Calculated properties

PBEsol (partly with r2SCAN force constants) + T-matrix and Boltzmann transport gives a Ge substitutional on C (Ge_C) in 4H-SiC (P6_3mc, #186) (4H polytype, hexagonal (h) C site, charge +2, 2 unpaired electrons, no free-carrier scattering, 1e20 defects/cm³, averaged over directions) (remark: the same calculation in r2SCAN missed its lab check on dopants that give free carriers; the defect's scattering is probably a little low; leaves out scattering by the defect's spin or reorientation; rough, as its electronic state depends on the k-points; the force constants are rough; sensitive to a small gap between the defect's levels) a κ_L (300 K, boundary MFP 20 nm) of 20.7 W/(m K), a κ_L (300 K, boundary MFP 100 nm) of 36.8 W/(m K) and a κ_L (300 K, boundary MFP 1000 nm) of 50.5 W/(m K).
PBEsol (partly with r2SCAN force constants) + T-matrix and Boltzmann transport gives Co on In's site in ZnInGaO4 (R3m) (ordered model, neutral, 1e20 defects/cm³, averaged over directions) (remark: the same calculation in r2SCAN missed its lab check; the real, disordered material conducts heat much less well) a lattice thermal conductivity at 300 K with defect scattering from the mass difference only of 22.4 W/(m K) and a lattice thermal conductivity at 300 K with defect scattering from force-constant changes only of 21.9 W/(m K).
HSE06 (partly with r2SCAN force constants) + T-matrix and Boltzmann transport predicts that Y on Ga's site in alpha-Ga2O3 (R-3c) (neutral, 1e20 defects/cm³) (remark: the same calculation in r2SCAN missed its lab check) has a phonon thermal conductivity normal to the c-axis at 300 K of 13.0 W/(m K) and a c-axis lattice thermal conductivity κ_L at 300 K of 13.6 W/(m K).
r2SCAN + T-matrix and Boltzmann transport predicts that a Cl substitutional on O (Cl_O) in alpha-Al2O3 (R-3c, #167) (charge +1, no free-carrier scattering, averaged over directions) (remark: this method missed its lab check on dopants that give free carriers; the defect's scattering is probably a little low) has a κ_lat(300 K) at a defect concentration of 1×10¹⁷ cm⁻³ of 39.5 W/(m K), a κ_lat(300 K) at a defect concentration of 1×10¹⁸ cm⁻³ of 39.4 W/(m K), a phonon contribution to the thermal conductivity at 300 K with 1 × 10¹⁹ defects per cm³ of 38.8 W/(m K), a lattice contribution to the thermal conductivity at 300 K with 1 × 10²⁰ defects per cm³ of 34.0 W/(m K) and a lattice thermal conductivity (LTC) with 1 × 10^21 defects/cm^3 at T = 300 K of 21.3 W/(m K).
r2SCAN + T-matrix and Boltzmann transport gives a C substitutional on Al (C_Al) in AlN (charge +1, no free-carrier scattering, 1e20 defects/cm³, averaged over directions) (remark: this method missed its lab check on dopants that give free carriers; the defect's scattering is probably a little low) a κ_L (300 K, boundary MFP 20 nm) of 30.6 W/(m K), a κ_L (300 K, boundary MFP 100 nm) of 72.7 W/(m K) and a κ_L (300 K, boundary MFP 1000 nm) of 149 W/(m K).